PBEsol gives a neutral Ta-on-Nb antisite in TaNbN2 (P-6m2) (36-atom cell) a density of states within about 0.4 eV of the Fermi level of 0.086 states/eV per atom.
LDA predicts that Si2GeC (P-4m2) has a density of states within about 0.4 eV of the Fermi level of 0.209 states/eV per atom.
LDA gives a tungsten atom occupying a molybdenum lattice site (W_Mo) (site 3 of 3) in Al2Mo3Ti3C4 (P3m1) (1 out of 12) a density of states within about 0.4 eV of the Fermi level of 0.423 states/eV per atom.
r2SCAN gives a silicon atom occupying a gallium lattice site (Si_Ga) in Ga2BaH2 (P-3m1) (1 out of 12) a density of states within about 0.4 eV of the Fermi level of 0.116 states/eV per atom.
PBEsol predicts that a neutral Ni vacancy in BaNi2P4 (I4/mmm) (28-atom cell) has a density of states within about 0.4 eV of the Fermi level of 0.369 states/eV per atom.
r2SCAN+D3(BJ) predicts that a neutral Ac vacancy in Ac3In (P63/mmc) (24-atom cell) has a density of states within about 0.4 eV of the Fermi level of 1.004 states/eV per atom.
PBEsol gives B20 NiSi (P2_13) a density of states within about 0.4 eV of the Fermi level of 0.352 states/eV per atom.
PBEsol gives a neutral germanium-site vacancy (V_Ge) (next to 6 Co and 3 Ti) in Co3Ti3Ge2Si (P3) (supercell of 27 atoms) a density of states within about 0.4 eV of the Fermi level of 0.805 states/eV per atom.
optB88-vdW gives WTaS3Te (P3m1) a density of states within about 0.4 eV of the Fermi level of 0.396 states/eV per atom.
WC predicts that Cd substituting for Li in Li2AuP (P63/mmc) (1 in 16) has a density of states within about 0.4 eV of the Fermi level of 0.127 states/eV per atom.
LDA predicts that an iron atom occupying a tungsten lattice site (Fe_W) (site 1 of 2) in MoW3Si8 (Cmmm) (1 out of 9) has a density of states within about 0.4 eV of the Fermi level of 0.156 states/eV per atom, a spin polarisation near the Fermi level of 1.30 %, a net spin moment of the cell of 1.722 μB and a largest spin moment on one atom of 1.363 μB.
optB88-vdW predicts that MoWVSi6 (Fmm2) (remark: doubtful: the average over energy may be far from the value at the Fermi level itself, and can even change the other way) has a density of states within about 0.4 eV of the Fermi level of 0.295 states/eV per atom.
optB88-vdW gives Hf4AlNbC6 (C2) a density of states within about 0.4 eV of the Fermi level of 0.169 states/eV per atom.
r2SCAN predicts that neutral interstitial lutetium (Lu_i) in LuTe2 (P4/nmm) (supercell of 24 atoms) has a density of states within about 0.4 eV of the Fermi level of 0.301 states/eV per atom.
PBEsol predicts that Ga substituting for Co in HfCoNiSi2 (I-4m2) (1 in 5) has a density of states within about 0.4 eV of the Fermi level of 0.573 states/eV per atom.
r2SCAN predicts that anti-rutile Ti2N has a density of states within about 0.4 eV of the Fermi level of 0.469 states/eV per atom.
PBEsol predicts that Si7Ge3CSn3 (Cm) has a density of states within about 0.4 eV of the Fermi level of 0.067 states/eV per atom.
PBEsol gives a neutral carbon interstitial (C_i) in hexagonal Ta5Si3 (supercell of 32 atoms) a density of states within about 0.4 eV of the Fermi level of 0.464 states/eV per atom.
RPBE predicts that a neutral iridium-site vacancy (V_Ir) (site 2 of 2) in Ir3RuO8 (Cmmm) (supercell of 24 atoms) has a density of states within about 0.4 eV of the Fermi level of 0.548 states/eV per atom.
PBEsol gives TiW3Si2C6 (P31m) a density of states within about 0.4 eV of the Fermi level of 0.433 states/eV per atom.
PBEsol gives a zirconium atom occupying a hafnium lattice site (Zr_Hf) in Ni3Hf (P6_3/mmc) (1 out of 6) a density of states within about 0.4 eV of the Fermi level of 0.386 states/eV per atom.
PBEsol predicts that a neutral O interstitial in Ti5Ge3 (P63/mcm) (32-atom cell) has a density of states within about 0.4 eV of the Fermi level of 0.695 states/eV per atom.
vdW-DF-cx predicts that a fluorine atom occupying an oxygen lattice site (F_O) (next to 1 Nb and 2 V) in NbVO4 (Imm2) (12.5% F-doped) (remark: doubtful: the average over energy may be far from the value at the Fermi level itself, and can even change the other way) has a density of states within about 0.4 eV of the Fermi level of 0.330 states/eV per atom and a spin polarisation near the Fermi level of 47.07 %.
LDA predicts that a cadmium atom occupying a silver lattice site (Cd_Ag) (next to 4 Au and 4 Pd) in Ag2Au2PdSb (P-4m2) (12.5% Cd-doped) has a density of states within about 0.4 eV of the Fermi level of 0.394 states/eV per atom.